DFT results

Within PET-OMAD-S (machine-learned potential), cubic Ag₃PSe₄ (P4̄3m) is found to have a lowest optical phonon frequency at Γ (imaginary shown as negative) of 28.57 cm^-1.

Within r2SCAN, tetragonal Ti₂NbSi₂ (P4/mbm) (-1.5% [110] uniaxial strain) is found to have a lowest optical phonon frequency at Γ (imaginary shown as negative) of 121.2 cm^-1.

Within SevenNet-l3i5+D3(BJ) (machine-learned potential), monoclinic SO₃ (sulfur(VI) oxide) (P2₁/c) (+3% [001]/[010] shear strain) is found to have a lowest optical phonon frequency at Γ (imaginary shown as negative) of 35.11 cm^-1.

Within PBEsol, SnGe3Si6 (Imm2) is found to have a lowest optical phonon frequency at Γ (imaginary shown as negative) of 50.82 cm^-1.

Within PBEsol, monoclinic CsGaSe₂ (C2/c) (P = 1.5 GPa) is found to have a lowest optical phonon frequency at Γ (imaginary shown as negative) of 32.69 cm^-1, an average high-frequency dielectric constant of 5.056 and a mean long-wavelength refractive index of 2.249.

RuPSe (P21/c) (at 9 GPa) was studied in PET-MAD-S 1.6 (machine-learned potential), where its lowest optical phonon frequency at Γ (imaginary shown as negative) equals 133.5 cm^-1.

Within PET-OMat-S (machine-learned potential), orthorhombic TiRu₂ (Cmmm) is found to have a lowest optical phonon frequency at Γ (imaginary shown as negative) of 106.3 cm^-1.

Within HSE06, tetragonal Ti₂SiGeO₈ (I4̄m2) (same cell size and shape as Hf₂SiGeO₈) is found to have a lowest optical phonon frequency at Γ (imaginary shown as negative) of -123.5 cm^-1.

Within PET-OMAD-S (machine-learned potential), monoclinic Ir₂Cu₅ (C2/m) is found to have a lowest optical phonon frequency at Γ (imaginary shown as negative) of 101.7 cm^-1.

Within PET-MAD-S 1.6 (machine-learned potential), rhombohedral Cd₅S₂Se₂Te (R3m) is found to have a lowest optical phonon frequency at Γ (imaginary shown as negative) of 24.86 cm^-1.

Within MACE-MPA-0 (machine-learned potential), rhombohedral Ca₂Pd₃Si (R3̄m) is found to have a lowest optical phonon frequency at Γ (imaginary shown as negative) of 83.84 cm^-1.

Within r2SCAN, orthorhombic CdPb₃TeSSe₂ (Amm2) is found to have a lowest optical phonon frequency at Γ (imaginary shown as negative) of 28.58 cm^-1.